First-principles data

orthorhombic In5PAsSb3 in #44 | PET-OMAD-S (machine-learned potential) | arithmetic mean of the Voigt and Reuss shear moduli 21.09 GPa | E_VRH 54.91 GPa | polycrystalline Poisson's ratio ν (Hill average) 0.302 | estimated Vickers hardness (empirical correlation) 3.185 GPa | polycrystalline longitudinal elastic wave velocity v_l 3.660 km/s | speed of sound (shear waves, polycrystal) 1.950 km/s